Calculated properties

When orthorhombic Co1 Ni2 Ta1 (001) [Cmcm, #63] is calculated with r2SCAN, the work function is 5.00 eV.

We ran r2SCAN on the (001) surface of ZrRuTe [P4/nmm] and found that its work function is 4.76 eV.

When hexagonal Rh5 Y1 (20-21) [P6/mmm, #191] is calculated with r2SCAN, the work function is 4.26 eV.

We ran r2SCAN on trigonal Hf4 Hg3 N2 Tl1 (0001) [P-3m1, #164] and found that its work function is 4.50 eV.

When hexagonal Au2 N2 Ta3 (0001) [P6<sub>3</sub>/mmc, #194] is calculated with r2SCAN, the work function is 4.55 eV.

We ran r2SCAN on the (010) surface of Cu2HgSiO4 [Pmn21] and found that its work function is 4.81 eV.

We ran PBEsol on tetragonal B2 Co2 U1 (112) [I4/mmm, #139] (spin-unpolarized) and found that its work function is 3.79 eV.

We ran r2SCAN on tetragonal Be9 Cu2 Pt1 (112) [P-4m2, #115] and found that its work function is 4.45 eV.

When trigonal N4 O2 Zr9 (10-12) [P-3c1, #165] is calculated with r2SCAN, the work function is 2.98 eV.

We ran r2SCAN on tetragonal Nb4 S4 Si1 (110) [I4/mcm, #140] and found that its work function is 5.58 eV.

We ran PBEsol on trigonal N3 Sr1 Zr2 (01-11) [P-3m1, #164] and found that its work function is 2.10 eV.

We ran PBEsol on the (10-13) surface of AlB2-type MgB2 [P6/mmm] and found that its work function is 4.40 eV.

We ran r2SCAN on the (10-17) surface of LuHfN2 [R-3m] and found that its work function is 2.79 eV.

We ran r²SCAN+rVV10 on cubic B1 Mg1 Ni3 (310) [Pm-3m, #221] and found that its work function is 4.61 eV.

When tetragonal Al1 Be3 Cu3 Si1 Te8 (110) [P-4, #81] is calculated with r²SCAN+rVV10, the work function is 5.25 eV.

When the (101) surface of Ac3AgS2 [Cmcm] is calculated with r²SCAN+rVV10, the work function is 2.45 eV.

We ran r2SCAN on the (01-15) surface of Hf4Ge2N3 [P-3m1] and found that its work function is 3.70 eV.

When orthorhombic Ag2 Pt1 (021) [Cmcm, #63] is calculated with r²SCAN+rVV10, the work function is 4.49 eV.

When tetragonal Ba2 O3 Pt1 Sc1 (100) [P4/nmm, #129] is calculated with r2SCAN, the work function is 1.75 eV.

We ran r2SCAN on the (100) surface of Y2Mn3Al9 [Cmcm] and found that its work function is 4.05 eV.

We ran r2SCAN on the (11-20) surface of Ti6Ru6OsAl [R-3m] and found that its work function is 4.59 eV.

We ran r2SCAN on rhombohedral In2 Se1 Te2 (0001) [R-3m, #166] and found that its work function is 5.57 eV.

We ran r2SCAN on the (111) surface of Pt3Ga2Si4 [P4/mbm] and found that its work function is 4.70 eV.

When cubic ordered Ta<sub>0.5</sub>Nb<sub>0.5</sub>Re (331) [Fm-3m, #225] is calculated with PBEsol, the work function is 4.37 eV.